DFT results

Q: What does DFT-r2SCAN give for KCu2TaS4 in Ama2?
A: The density ρ is 4.17 g/cc, the energy relative to the most stable decomposition products is -6 meV/atom and the energy of cohesion is 4.56 eV atom⁻¹.